{"formula": "bare tungsten(110)", "case": "tetrakis(dimethylamido)hafnium adsorbed on a full inhibitor layer of isopropanol (bound by iPrOH → C3H7O* + ½ H2; 4.0 per nm²), less one molecule per cell,, lateral cell area 1.48 nm², under 10 Pa of gas", "xc": "transition-state theory on rev-vdW-DF2//r2SCAN+rVV10", "remark": "not checked against measurements; with estimated vibrations", "log10(θ) at adsorption-desorption equilibrium for the intact molecule, 250 °C, reactions ignored": -10.3}